gas-phase reaction BH2Ph → BH + C6H6 by transition-state theory on PBE0-D3(BJ) (remark: not checked against measurements) => decadic logarithm of k∞ in s⁻¹ at a temperature of 200 °C -31.1, decadic logarithm of k∞ in s⁻¹ at a temperature of 300 °C -23.2, decadic logarithm of k∞ in s⁻¹ at a temperature of 400 °C -17.6
gas-phase reaction Ga(NEtMe)3 → Ga(NHMe)(NEtMe)2 + C2H4 by transition-state theory on ωB97M(2)//PBE0-D3(BJ) (remark: not checked against measurements) => decadic logarithm of k∞ in s⁻¹ at a temperature of 200 °C -16.7, decadic logarithm of k∞ in s⁻¹ at a temperature of 300 °C -11.5, decadic logarithm of k∞ in s⁻¹ at a temperature of 400 °C -7.8